{"formula": "amorphous ternary oxide containing indium and zinc in a mole ratio of 1 to 2", "case": "Zn atom (bonded to 5 O; to 4 O without the defect; 3.92 Å from the defect) at interstitial H (charge -1; as H on metal; nearest metals Zn at 1.6 Å, In at 1.8 Å, Zn at 2.4 Å, Zn at 2.9 Å and Zn at 3.1 Å)", "xc": "DFT (r2SCAN)", "remark": "not checked against measurements; a learned potential made the glass; usually not the lowest form at this charge; without the cell's charged background, about 0.2 eV higher per unit of positive charge; with the core hole its sign may differ", "Zn 1s binding energy shift in the initial-state approximation, relative to the Zn mean in the pristine film [eV]": -0.10, "Zn 1s binding energy shift in the initial-state approximation, relative to the same atom without the defect [eV]": 0.07}
{"formula": "amorphous ternary oxide containing gallium and zinc in a mole ratio of 1 to 5", "case": "Zn atom (bonded to 4 O; 3.83 Å from the defect) at an O vacancy holding one H (charge -1; as H on metal; the missing O was bonded to 4 Zn; nearest metals Zn at 1.9 Å, Zn at 2.0 Å, Zn at 2.1 Å, Zn at 2.2 Å and Zn at 3.4 Å)", "xc": "DFT (r2SCAN)", "remark": "not checked against measurements; a learned potential made the glass; it may ionize in a larger cell; metals trap two of the electrons, and in HSE06 such forms are almost never as stable as charge +1; without the cell's charged background, about 0.2 eV higher per unit of positive charge; with the core hole its sign may differ", "Zn 1s binding energy shift in the initial-state approximation, relative to the Zn mean in the pristine film [eV]": -0.15, "Zn 1s binding energy shift in the initial-state approximation, relative to the same atom without the defect [eV]": -0.04}
{"formula": "amorphous indium gallium zinc oxide with an atomic ratio of In:Ga:Zn = 2:1:3", "case": "Zn atom (bonded to 4 O and 1 H; to 4 O without the defect; 1.86 Å from the defect) at interstitial H (charge -1; as H on metal; nearest metals Zn at 1.7 Å, Zn at 1.8 Å, Zn at 1.9 Å, Ga at 3.5 Å and In at 3.5 Å)", "xc": "DFT (r2SCAN)", "remark": "not checked against measurements; a learned potential made the glass; usually not the lowest form at this charge; includes a lasting rearrangement of the glass; without the cell's charged background, about 0.2 eV higher per unit of positive charge; with the core hole its sign may differ", "Zn 1s binding energy shift in the initial-state approximation, relative to the Zn mean in the pristine film [eV]": 0.05, "Zn 1s binding energy shift in the initial-state approximation, relative to the same atom without the defect [eV]": 0.59}
{"formula": "amorphous ternary oxide containing indium and zinc in a mole ratio of 1 to 5", "case": "Zn atom (bonded to 3 O; to 4 O without the defect; 1.93 Å from the defect) at an O vacancy (charge 0; the missing O was bonded to 4 Zn; nearest metals Zn at 1.7 Å, Zn at 1.8 Å, Zn at 1.9 Å, Zn at 2.1 Å and Zn at 3.2 Å)", "xc": "DFT (r2SCAN)", "remark": "not checked against measurements; a learned potential made the glass; it may ionize in a larger cell; with the core hole its sign may differ", "Zn 1s binding energy shift in the initial-state approximation, relative to the Zn mean in the pristine film [eV]": 0.74, "Zn 1s binding energy shift in the initial-state approximation, relative to the same atom without the defect [eV]": 0.66}
{"formula": "amorphous ternary oxide containing indium and zinc in a mole ratio of 1 to 3", "case": "Zn atom (bonded to 5 O; 3.70 Å from the defect) at an O vacancy with one H 3.9 Å away (charge -1; as H on metal; the missing O was bonded to 1 In and 3 Zn; the metals nearest to the vacant site are Zn at 1.5 Å, Zn at 1.7 Å, Zn at 1.8 Å, Zn at 2.6 Å and Zn at 2.9 Å)", "xc": "DFT (r2SCAN)", "remark": "not checked against measurements; a learned potential made the glass; metals trap two of the electrons, and in HSE06 such forms are almost never as stable as charge +1; without the cell's charged background, about 0.2 eV higher per unit of positive charge; with the core hole its sign may differ", "Zn 1s binding energy shift in the initial-state approximation, relative to the Zn mean in the pristine film [eV]": -0.26, "Zn 1s binding energy shift in the initial-state approximation, relative to the same atom without the defect [eV]": 0.04}
{"formula": "amorphous In-Ga-Zn oxide (In:Ga:Zn = 1:3:6)", "case": "Zn atom (bonded to 4 O and 1 H; to 4 O without the defect; 2.00 Å from the defect) at interstitial H (charge -1; as H on metal; nearest metals Zn at 1.7 Å, Zn at 1.9 Å, Zn at 2.0 Å, Zn at 3.1 Å and Zn at 3.4 Å)", "xc": "DFT (r2SCAN)", "remark": "not checked against measurements; a learned potential made the glass; usually not the lowest form at this charge; includes a lasting rearrangement of the glass; without the cell's charged background, about 0.2 eV higher per unit of positive charge; with the core hole its sign may differ", "Zn 1s binding energy shift in the initial-state approximation, relative to the Zn mean in the pristine film [eV]": 0.02, "Zn 1s binding energy shift in the initial-state approximation, relative to the same atom without the defect [eV]": 0.37}
{"formula": "amorphous Ga-Zn oxide (Ga:Zn = 1:1)", "case": "Zn atom (bonded to 4 O; 3.78 Å from the defect) at interstitial H (charge -1; as H on metal; nearest metals Zn at 1.7 Å, Zn at 1.8 Å, Ga at 3.0 Å, Ga at 3.1 Å and Ga at 3.1 Å)", "xc": "DFT (r2SCAN)", "remark": "not checked against measurements; a learned potential made the glass; usually not the lowest form at this charge; without the cell's charged background, about 0.2 eV higher per unit of positive charge; with the core hole its sign may differ", "Zn 1s binding energy shift in the initial-state approximation, relative to the Zn mean in the pristine film [eV]": -0.12, "Zn 1s binding energy shift in the initial-state approximation, relative to the same atom without the defect [eV]": -0.03}
{"formula": "amorphous indium gallium zinc oxide with an atomic ratio of In:Ga:Zn = 2:1:2", "case": "Zn atom (bonded to 5 O; 3.73 Å from the defect) at an O vacancy holding one H (charge +1; as H on metal; the missing O was bonded to 1 Ga and 3 Zn; nearest metals Zn at 2.0 Å, Zn at 2.2 Å, Ga at 2.3 Å, Zn at 2.7 Å and Zn at 3.3 Å)", "xc": "DFT (r2SCAN)", "remark": "not checked against measurements; a learned potential made the glass; without the cell's charged background, about 0.2 eV higher per unit of positive charge; with the core hole its sign may differ", "Zn 1s binding energy shift in the initial-state approximation, relative to the Zn mean in the pristine film [eV]": -0.46, "Zn 1s binding energy shift in the initial-state approximation, relative to the same atom without the defect [eV]": 0.03}